Computed values

Task: estimate the r²SCAN result for monoclinic NbMoWPt2Si6 (Cm).
Answer: average distance between Mo and its 10 nearest neighbours 2.695 angstrom and average distance between W and its 10 nearest neighbours 2.686 angstrom